DFT results

[DFT (r2SCAN)] C54 TiGe2 [Fddd]: closest Ti–Ge contact distance = 2.62 Å